At the RPBE level, the Pd adatom on the Pd-terminated (11-20) surface of Fe2P-type Pd2Si (unreconstructed surface, lowest-energy termination) (remark: not checked against measurements; this ideal face wouldn't be stable in equilibrium; the crystal distorts easily, so it may depend on the cell) shows an effective formation energy at 300 °C relative to the stoichiometric bulk crystal of -0.03 eV.